Calculated properties

- regular O atom near the interface of amorphous Al2O3 on ZnO(11-20), 1.3 Å into the amorphous Al2O3 from interface 2, total charge +1, reaction: O-H → H on another O, sought towards the channel's middle: HSE06 + transition-state theory with a kT/h prefactor (remark: one path at one site in one model; not checked against measurements) log10 of the ZPE-corrected reverse rate constant in s⁻¹ at 125 °C 7.9, log10 of the ZPE-corrected reverse rate constant in s⁻¹ at 400 °C 10.2